Nb2MoRu (space group Fm-3m) was studied in rev-vdW-DF2, where its mean density of states in a window of roughly ±0.4 eV centred on E_F equals 0.551 states/eV per atom.
Within MS-B86bl, a neutral Ca vacancy (8-fold site) in CaCO3-IIIb (space group P-1) (40-atom cell, from the pure elements) (remark: doubtful: it includes the strain energy of another functional's geometry) is found to have a formation energy E_f of 9.6 eV.